1. Zn2(SeO3)F2 [Pnma]: r²SCAN energy above the convex hull 0.0 meV per atom, cohesive energy 3.71 eV atom⁻¹, mass per unit volume 5.11 g/cm3
2. SrSeO3 [Pnma]: r²SCAN energy above the convex hull 0.0 meV per atom, cohesive energy 4.62 eV atom⁻¹, mass per unit volume 4.65 g/cm3